Computed values

Within SCAN, ScTaO<sub>4</sub> (P2<sub>1</sub>, No. 4) (remark: doubtful: it includes the strain energy of another functional's geometry) is found to have an E<sub>form</sub> of -3.48 eV atom⁻¹.
Within r2SCAN+rVV10, CsLiTa2O6 (Pmm2) (remark: doubtful: it includes the strain energy of another functional's geometry) is found to have an E<sub>form</sub> of -2.83 eV atom⁻¹.
PbSnSSe (R3m, No. 160) was studied in r2SCAN (remark: doubtful: it includes the strain energy of another functional's geometry), where its E<sub>form</sub> equals -0.53 eV atom⁻¹.
SnSrTi2O6 (Amm2) was studied in PBEsol, where its E<sub>form</sub> equals -2.82 eV atom⁻¹.
In3GaP4 (R3m) was studied in PBEsol, where its E<sub>form</sub> equals -0.23 eV atom⁻¹.
Within PBE, Er<sub>2</sub>Mn<sub>13</sub>Fe<sub>4</sub> (R3m, No. 160) is found to have an E<sub>form</sub> of 0.01 eV atom⁻¹.
Within PBEsol, ordered InAs<sub>0.5</sub>P<sub>0.5</sub> (P-4m2, No. 115) is found to have an E<sub>form</sub> of 0.07 eV atom⁻¹.
Ag2Cu3Se4 (P-43m) was studied in SevenNet-l3i5 (machine-learned potential), where its E<sub>form</sub> equals 0.01 eV atom⁻¹.